DFT results

short-circuited Mo(110)/ZrO2(001)/Mo(110) capacitor with a polar Pca2_1 film, 8 cation planes thick, bcc Mo strained to fit the film, abrupt single-domain model, polarization counted from cubic fluorite, with 1/2 O removed and 1/2 N added for each outermost cation at its top interface by TASK on r²SCAN+rVV10 geometries (remark: not checked against measurements) -> ΦBn(P↑) − ΦBn(P↓), averaged over both interfaces -0.44 eV
orthorhombic (Pca2_1) Hf0.5Zr0.5O2(001) ferroelectric capacitor with Ti-terminated TiN(111) electrodes at zero bias, 8 cation planes thick, ordered alloy, rock-salt TiN strained to fit the film, abrupt single-domain model, polarization counted from cubic fluorite, with W in place of all the outermost cations and 1 O added for each outermost cation at its top interface by RPBE on r²SCAN+rVV10 geometries (remark: not checked against measurements; sensitive to spin) -> ΦBn(P↑) − ΦBn(P↓), averaged over both interfaces 0.37 eV